Computed values

monoclinic MgHg₂Se₃ (#9)
functional: r²SCAN
density: 6.449 g/cm³
mean distance to the nearest neighbour: 2.607 Å
lattice constant a: 7.470 Å
lattice constant b: 12.93 Å
lattice constant c: 7.498 Å
β of the conventional cell: 109.6 °

ScWB2 (Amm2)
functional: r²SCAN
density: 9.120 g/cm³
mean distance to the nearest neighbour: 2.099 Å
lattice constant a: 3.095 Å
lattice constant b: 3.264 Å
lattice constant c: 9.026 Å
mean distance from the Sc site to its 7 nearest neighbours: 2.491 Å

rhombohedral mercury(II) cyanamide (HgCN₂) (#166)
functional: r²SCAN
density: 7.034 g/cm³
mean distance to the nearest neighbour: 1.533 Å
lattice constant a: 3.673 Å
lattice constant c: 14.59 Å
mean distance from the Hg site to its 6 nearest neighbours: 2.436 Å

trigonal B₃NAs₂ (#156)
functional: r²SCAN
density: 4.848 g/cm³
mean distance to the nearest neighbour: 1.831 Å
lattice constant a: 3.174 Å
lattice constant c: 15.41 Å
mean distance from the B site to its first shell of neighbours: 1.922 Å

trigonal MgHg₂SSe₂ (#156)
functional: r²SCAN
density: 7.772 g/cm³
mean distance to the nearest neighbour: 2.759 Å
lattice constant a: 3.947 Å
lattice constant c: 9.745 Å
mean distance from the Hg site to its 6 nearest neighbours: 2.847 Å

monoclinic CHN₅Te₃ (#9)
functional: rVV10
density: 4.389 g/cm³
mean distance to the nearest neighbour: 1.648 Å
lattice constant a: 9.423 Å
lattice constant b: 11.43 Å
lattice constant c: 6.547 Å
β of the conventional cell: 91.28 °

monoclinic HfCrNb₂C₄ (#12), magnetic moments reversed on every other (110) plane
functional: GGA-PBEsol
density: 8.979 g/cm³
mean distance to the nearest neighbour: 2.163 Å

rhombohedral Ti₄Co₈Sn₃Si (#166)
functional: GGA-PBEsol
density: 8.339 g/cm³
mean distance to the nearest neighbour: 2.485 Å
lattice constant a: 4.186 Å
lattice constant c: 41.22 Å
mean distance from the Ti site to its 14 nearest neighbours: 2.738 Å

TiAlTa2O8 (P2)
functional: GGA-PBEsol
density: 7.447 g/cm³
mean distance to the nearest neighbour: 1.924 Å
lattice constant a: 4.580 Å
lattice constant b: 5.537 Å
lattice constant c: 4.967 Å
β of the conventional cell: 91.36 °

orthorhombic MgGa₂SnN₄ (#25)
functional: HSE06
density: 5.574 g/cm³
mean distance to the nearest neighbour: 1.969 Å

tetragonal Mn₂FeIn₃ (#123)
functional: GGA-PBEsol
density: 8.724 g/cm³
mean distance to the nearest neighbour: 2.799 Å
lattice constant a: 2.916 Å
lattice constant c: 22.84 Å
mean distance from the In site to its 14 nearest neighbours: 2.981 Å

orthorhombic AlNbF₈ (#38)
functional: GGA-PBEsol
density: 3.174 g/cm³
mean distance to the nearest neighbour: 1.765 Å
lattice constant a: 5.733 Å
lattice constant b: 7.362 Å
lattice constant c: 6.740 Å
mean distance from the Al site to its 6 nearest neighbours: 2.245 Å

hexagonal VAg₃ (#194)
functional: r²SCAN
density: 9.056 g/cm³
mean distance to the nearest neighbour: 2.871 Å
lattice constant a: 5.827 Å
lattice constant c: 4.671 Å
mean distance from the Ag site to its 12 nearest neighbours: 2.897 Å

trigonal Cd₆SSe₄Te (#156)
functional: GGA-PBEsol
density: 5.553 g/cm³
mean distance to the nearest neighbour: 2.627 Å
lattice constant a: 4.327 Å
lattice constant c: 21.21 Å
mean distance from the Cd site to its 4 nearest neighbours: 2.653 Å

monoclinic VMoGe₃As (#8)
functional: r²SCAN
density: 8.180 g/cm³
mean distance to the nearest neighbour: 2.619 Å
lattice constant a: 8.180 Å
lattice constant b: 4.673 Å
lattice constant c: 9.340 Å
β of the conventional cell: 90.01 °

Sr4BaO5 (I4/m)
functional: GGA-PBEsol
density: 5.334 g/cm³
mean distance to the nearest neighbour: 2.529 Å
lattice constant a: 8.235 Å
lattice constant c: 5.214 Å
mean distance from the Ba site to its 6 nearest neighbours: 2.666 Å

Ca3Au2AgTl3 (P-62m)
functional: r²SCAN
density: 9.278 g/cm³
mean distance to the nearest neighbour: 3.012 Å
lattice constant a: 8.137 Å
lattice constant c: 3.856 Å
mean distance from the Tl site to its 4 nearest neighbours: 2.962 Å

hexagonal VNiGe (#189)
functional: r²SCAN
density: 7.709 g/cm³
mean distance to the nearest neighbour: 2.416 Å
lattice constant a: 6.003 Å
lattice constant c: 3.774 Å
shortest distance from Ni to another atom: 2.324 Å

La3Rh4Ga4 (Immm)
functional: r²SCAN
density: 7.999 g/cm³
mean distance to the nearest neighbour: 2.676 Å
lattice constant a: 4.250 Å
lattice constant b: 4.377 Å
lattice constant c: 24.71 Å
mean distance from the Ga site to its first shell of neighbours: 2.494 Å

tetragonal Li₈Zn (#139)
functional: r²SCAN
density: 1.235 g/cm³
mean distance to the nearest neighbour: 2.782 Å
lattice constant a: 8.705 Å
lattice constant c: 4.292 Å
mean distance from the Zn site to its 12 nearest neighbours: 2.866 Å

LuC2 (C2/c)
functional: GGA-PBEsol
density: 8.853 g/cm³
mean distance to the nearest neighbour: 1.633 Å
lattice constant a: 6.005 Å
lattice constant b: 3.932 Å
lattice constant c: 6.522 Å
β of the conventional cell: 104.2 °
experiment: LuC2 (I4/mmm): density 8.73 g/cm³

trigonal Sn₃SSe₃Te₂ (#156)
functional: r2SCAN+D3(BJ)
density: 5.864 g/cm³
mean distance to the nearest neighbour: 2.751 Å
lattice constant a: 3.887 Å
lattice constant c: 19.05 Å
mean distance from the Sn site to its 6 nearest neighbours: 2.773 Å

CaBi2ZrO6 (R3)
functional: r²SCAN
density: 7.096 g/cm³
mean distance to the nearest neighbour: 2.168 Å
lattice constant a: 5.930 Å
lattice constant c: 14.88 Å
mean distance from the Zr site to its 3 nearest neighbours: 2.051 Å

tetragonal CeCu₂Sn₂ (#139)
functional: GGA-PBEsol
density: 8.174 g/cm³
mean distance to the nearest neighbour: 2.711 Å
lattice constant a: 4.356 Å
lattice constant c: 10.80 Å
mean distance from the Sn site to its 5 nearest neighbours: 2.590 Å

orthorhombic Hg₂STe (#26)
functional: GGA-PBEsol
density: 7.841 g/cm³
mean distance to the nearest neighbour: 2.620 Å
lattice constant a: 4.374 Å
lattice constant b: 7.566 Å
lattice constant c: 7.177 Å
mean distance from the Hg site to its first shell of neighbours: 3.089 Å

trigonal FrKNaP (#164)
functional: HSE06
density: 3.289 g/cm³
mean distance to the nearest neighbour: 3.262 Å
lattice constant a: 5.156 Å
mean distance from the P site to its 10 nearest neighbours: 3.379 Å

orthorhombic Ni₂AlB₂ (#65)
functional: GGA-PBEsol
density: 6.065 g/cm³
mean distance to the nearest neighbour: 2.017 Å
lattice constant a: 2.972 Å
lattice constant b: 11.03 Å
lattice constant c: 2.773 Å
mean distance from the Ni site to its 6 nearest neighbours: 2.160 Å

NiSn2Bi (P21/m)
functional: GGA-PBEsol
density: 9.470 g/cm³
mean distance to the nearest neighbour: 2.741 Å
lattice constant a: 3.859 Å
lattice constant b: 8.235 Å
lattice constant c: 5.861 Å
β of the conventional cell: 108.0 °

trigonal GaB₂NSb₂ (#156)
functional: r²SCAN
density: 5.949 g/cm³
mean distance to the nearest neighbour: 1.989 Å
lattice constant a: 3.573 Å
lattice constant c: 8.809 Å
mean distance from the Sb site to its first shell of neighbours: 2.241 Å

monoclinic NbZr₂Te₃SSe₂ (#8)
functional: r2SCAN+D3(BJ)
density: 5.883 g/cm³
mean distance to the nearest neighbour: 2.673 Å
lattice constant a: 14.39 Å
lattice constant b: 3.747 Å
β of the conventional cell: 109.8 °
mean distance from the Zr site to its 6 nearest neighbours: 2.790 Å

Cd7STe6 (I-4m2)
functional: r²SCAN
density: 5.579 g/cm³
mean distance to the nearest neighbour: 2.784 Å
lattice constant a: 4.582 Å
lattice constant c: 44.93 Å
mean distance from the Cd site to its 4 nearest neighbours: 2.799 Å

TaWMo4CoIr (Pmm2)
functional: r²SCAN
density: 13.59 g/cm³
mean distance to the nearest neighbour: 2.533 Å
lattice constant a: 4.929 Å
lattice constant b: 4.946 Å
lattice constant c: 5.012 Å
mean distance from the Co site to its 12 nearest neighbours: 2.769 Å